At the DFT (r2SCAN) level, monoclinic La3BiO6 (lanthanum bismuth oxide) [Pm] shows a volume per atom of 16 Å³ per atom.
At the hybrid DFT (HSE06) level, Sr2PtO2 [I4/mmm] shows a volume per atom of 17 Å³ per atom.
According to DFT (r2SCAN), Mo3Al8 [C2/m] has a volume per atom of 15 Å³ per atom.
According to r2SCAN+rVV10, TlLuZr3S8 [P-3m1] has a volume per atom of 28 Å³ per atom.